NiCu₂Zn₃ (P3̄m1, No. 164), (101̄0) surface, t_film = 10.6 Å | BEEF-vdW (remark: doubtful) | DOS within ~0.2 eV of EF: 0.376 states/eV per atom
InGaNAs (P3m1, No. 156) | WC | DOS within ~0.2 eV of EF: 0.102 states/eV per atom
SrMgLaIn (P4mm), (110) surface, 11.1 Å film | GGA-PBEsol | DOS within ~0.2 eV of EF: 1.012 states/eV per atom
Au2In, (101) film, about 9 Å thick | optB88-vdW (remark: doubtful) | DOS within ~0.2 eV of EF: 0.374 states/eV per atom